{"compound": "Al3GaP3As", "space_group": "Pm", "method": "HLE17", "calculated energy gap [eV]": 2.21}
{"compound": "GaPdFeMn", "space_group": "F-43m", "method": "HSE06 hybrid DFT", "remark": "doubtful", "lowest zone-center optical phonon frequency (negative if imaginary) [1/cm]": -195.6}